DFT results

the reaction SiH3N(CH3)2* → N(CH3)2* + SiH3* on Si-terminated NbSi2(10-12) precovered with 13.7 Si per nm², 1.53 nm² cell
functional: rev-vdW-DF2
remark: this method missed its lab check on clean surfaces' barriers; the surface itself rearranges; the layer rearranges into a higher form than its reference, and a lower one may exist; the layer has a lower arrangement that the search missed
transition-state energy relative to the separately adsorbed products: 1.05 eV

ZnO (hexagonal, P63mc) with 6.25% Ti occupancy on the Zn site (2.6×10²¹ cm⁻³), periodic array of neutral dopants, at the undoped r2SCAN lattice, site symmetry m, no spin-orbit coupling
functional: HSE06 on r²SCAN geometries
remark: this method missed its lab check; another form is close in energy, and other methods may prefer it
computed change in Eg on adding as many electrons to the undoped host in jellium: -0.273 eV
optical bandgap increase of the undoped host with as many excess electrons in a homogeneous neutralizing background: 1.819 eV
m*e,opt of the undoped host at matched carrier density with jellium compensation: 0.531 m_e
bare free-carrier plasmon energy of the impurity-free host with the same number of added electrons in jellium: 2.62 eV